First-principles data

formula	symmetry	system	method	remark	result
HZO	Pc	(C_O–Sr_Hf) defect complex, ferroelectric orthorhombic phase with alternating (001) planes of Hf and Zr, q = -1, S = 1/2, at the O site neighboring 2 Hf and 1 Zr at 2.11 Å on average, near-C1 symmetry	r2SCAN on HSE06 geometries	-	total spin population on the C atoms 0.70 electrons; total spin population on the Hf atoms 0.04 electrons; total spin population on the O atoms 0.24 electrons; total spin population on the Sr atoms 0.01 electrons; total spin population on the Zr atoms 0.02 electrons
corundum (aluminum oxide)	-	point defect Coᵢ, charge +2, spin 3/2, about Ci symmetry, nucleus: Al with 6 O at 1.83 to 2.03 Å, 3.7 Å from the atom with the most spin, mean of 2 alike	DFT-HSE06	the isotropic part lacks core polarization	principal ²⁷Al hyperfine coupling of smallest magnitude 0.54 MHz; intermediate-magnitude principal value of the ²⁷Al hyperfine tensor 0.64 MHz; aluminum-27 A-tensor principal value with the largest magnitude 2.02 MHz
gaseous Al(iPr)2	-	name: diisopropylaluminium	binary-encounter-Bethe (BEB) theory on G0W0 levels//ωB97X-D3(BJ)	not checked against measurements	position of the maximum in the electron ionisation cross-section 66 eV
amorphous InGaZnO4	-	one Ar atom	rev-vdW-DF2 on r2SCAN+rVV10 geometries	not checked against measurements; a learned potential made the glass	median lowest-site insertion energy E_ins (5 cells, free-gas reference, negative = bound) 1.51 eV